Simulation summary

- melt-quenched amorphous Hf₂₆.₉Si₁₁.₅O₃₀.₈N₃₀.₈: r2SCAN+rVV10 (remark: a learned potential made the glass) minimum thermal conductivity κ_min at 300 K from the Cahill model 0.97 W/mK, Cahill–Pohl κ_min in the high-temperature limit 1.1 W/mK, longitudinal acoustic velocity 5.09 km/s, S-wave velocity 2.72 km/s
- melt-quenched amorphous IGZO (Zn:Ga:In = 58:33:9): r2SCAN with HSE06's shift (remark: a learned potential made the glass) real part of the refractive index at 633 nm 1.998
- melt-quenched amorphous Si₂₇Al₅Zr₃.₅Y₃.₁O₃₈.₁N₂₃.₃: r2SCAN+rVV10 (remark: a learned potential made the glass) clamped-ion relative permittivity 3.37, static permittivity εs 9.34
- melt-quenched amorphous Hf₂₈.₂Lu₆.₂O₆₅.₆: r2SCAN+rVV10 (remark: a learned potential made the glass) clamped-ion relative permittivity 4.35, static permittivity εs 20.1
- amorphous Ta44Al26Si20Ti10 oxide: a learned potential density (d) 4.703 g/cc, number density n 67.093 atoms/nm³, mean coordination number (CN) of cations 4.729
- melt-quenched amorphous Zn₁₇.₂Zr₁₂.₃In₁₁.₅O₅₉: r2SCAN+rVV10 (remark: a learned potential made the glass) mean Z*_In 3.31 e, mean Z*_O -2.32 e, mean Z*_Zn 2.15 e, mean Z*_Zr 4.98 e
- melt-quenched amorphous SiO₂, Cl_{O} defect, arithmetic mean over sites, Fermi level at EV, with respect to molecular Cl₂ and molecular O₂: HSE06 (remark: this method failed its lab check; a learned potential made the glass; HSE06 spreads holes too much in silica) defect formation energy (q = +1) 0.47 eV, defect formation energy (q = -1) 10.22 eV
- melt-quenched amorphous C:H (19 at.% H, ρ = 2.206 g/cm³): r2SCAN+rVV10 (remark: a learned potential made the glass) minimum thermal conductivity κ_min at 300 K from the Cahill model 1.9 W/mK, Cahill–Pohl κ_min in the high-temperature limit 3.5 W/mK, longitudinal acoustic velocity 11.4 km/s, S-wave velocity 6.30 km/s
- melt-quenched amorphous Si₁₉.₇P₇.₉B₅.₃O₆₇.₁: r²SCAN (remark: a learned potential made the glass) ε(0) 4.129
- amorphous Sn36Zr26Mg20Ga18 oxide: r²SCAN (remark: a learned potential made the glass) ε(0) 14.839
- amorphous Si58B42 oxide: r2SCAN+rVV10 (remark: a learned potential made the glass; the cells have voids; this method failed its lab check; its conductivities tend to be low) thermal conductivity (Allen-Feldman, 300 K) 0.754 W/mK, thermal diffusivity D at T = 300 K 0.463 mm²/s
- melt-quenched amorphous Zn₁₅.₄Ge₁₀.₆W₇.₃Ga₃.₃O₆₃.₄: r2SCAN+rVV10 (remark: a learned potential made the glass) clamped-ion relative permittivity 3.55, static permittivity εs 10.8
- amorphous Ge31Sb30Se34S5: r2SCAN+rVV10 (remark: a learned potential made the glass) mass per unit volume 5.130 g/cc, E-modulus 28.826 GPa, mean number of nearest neighbours 2.963, average bond distance 2.582 angstrom, E_form -0.056 eV/atom
- melt-quenched amorphous silicon-arsenic-selenium (40 at.% Si, 24 at.% As and 36 at.% Se): r²SCAN (remark: a learned potential made the glass) ε(0) 9.075
- melt-quenched amorphous Al₂₆.₄Ge₅.₄Si₃.₄B₃.₁O₆₁.₈: r2SCAN+rVV10 (remark: a learned potential made the glass; this method failed its lab check; its conductivities tend to be low) AF thermal conductivity at 600 K 1.40 W/mK
- melt-quenched amorphous La₂Hf₂O₇, Ce_{Hf} defect, ⟨…⟩ over sites: HSE06 (remark: this method missed its lab check; a learned potential made the glass) vertical (Franck–Condon) +1 → 0 transition level above the VBM 2.40 eV, energy separation from the vertical +1 → 0 level up to the conduction band edge 2.96 eV, vertical (Franck–Condon) 0 → -1 transition level above the VBM 4.56 eV, energy separation from the vertical 0 → -1 level up to the conduction band edge 0.77 eV, vertical (Franck–Condon) -1 → 0 transition level above the VBM 1.86 eV, energy separation from the vertical -1 → 0 level up to the conduction band edge 3.47 eV